Simulation summary

RPBE//rev-vdW-DF2 gives the reaction Rh(EtCp)(chd)* → Rh(cyclo[CH2CHCHCHCHCH])(EtCp)* + H* on Rh(111) precovered with 7.6 CO per nm² (1.57 nm² cell, chd: 1,3-cyclohexadiene) (remark: the reactant is unbound in this method, so this means little; the top lies below the separated reactants or products) an activation barrier from the adsorbed reactant of -0.09 eV. r2SCAN+rVV10//rev-vdW-DF2 predicts that cleavage of hydrogen from surface-bound CH2OH, with HCHO and H both staying adsorbed, on Ni2Al3(10-11) terminated by aluminum (remark: the same calculation in rev-vdW-DF2 missed its lab check) has an activation barrier from the adsorbed reactant of 0.74 eV.